Computed values

r2SCAN molecular dynamics gives one impact of a neutral 35 eV Ar atom on amorphous SiO2 with 4.1 Si-CH3 per nm² (incident along the normal, on a line that passes 0.98 Å from H 1.2 Å above the top and 1.54 Å from H 1.4 Å above the top, slab at 0 K, depths below the host's highest atom, negative above it) (remark: the total energy wasn't well conserved; one trajectory, not a mean; a learned potential made the glass) a ΔPE at 1 fs of 0.00 eV, a ΔPE at 6 fs of 0.24 eV, a ΔPE at 11 fs of 1.62 eV, a ΔPE at 16.1 fs of 4.74 eV, a ΔPE at 22.5 fs of 8.93 eV and a ΔPE at 29 fs of 9.87 eV.
r2SCAN molecular dynamics predicts that one impact of a neutral 25 eV O atom on clean m-HfO2(-111) (incident along the normal, on a line that passes 0.80 Å from O 1.2 Å below the top and 1.59 Å from Hf 1.2 Å below the top, slab at 0 K, depths below the host's highest atom, negative above it) (remark: one trajectory, not a mean) has a ΔPE at 19.4 fs of 7.55 eV, a ΔPE at 23.8 fs of 4.54 eV, a ΔPE at 40.4 fs of 7.79 eV, a ΔPE at 70.1 fs of 15.08 eV, a ΔPE at 105.3 fs of 13.73 eV and a ΔPE at 218.6 fs of 9.43 eV.
r2SCAN molecular dynamics gives one impact of a neutral 15 eV Ar atom on Si(100)-(2×1):H with one H per dimer Si atom (incident along the normal, on a line that passes 1.92 Å from Si 1.2 Å below the top and 0.14 Å from Si 2.5 Å below the top, slab at 0 K, depths below the host's highest atom, negative above it) (remark: one trajectory, not a mean) a ΔPE at 48.3 fs of 9.20 eV, a ΔPE at 63.7 fs of 9.17 eV, a ΔPE at 147.3 fs of 12.24 eV, a ΔPE at 272.7 fs of 10.60 eV, a ΔPE at 389.3 fs of 8.53 eV and a ΔPE at 457.5 fs of 6.02 eV.
r2SCAN molecular dynamics predicts that the recoil ejection of Al(OH) from the surface of AlN(0001) terminated by OH on 75 % and H2O on 25 % of the top-layer Al atoms (kick along the outward normal to the group Al(OH) as a whole, which has 3 Al-N bonds to the surface and whose Al lies 2.28 Å below the highest atom, 1.00 nm² cell at 0 K, one trajectory after a recoil of 12.62 eV) (remark: may be off, as the trajectory didn't conserve energy well) has a ΔPE at 120.03 fs of 10.51 eV, a ΔPE at 150.03 fs of 11.08 eV and a ΔPE at 181.53 fs of 10.08 eV.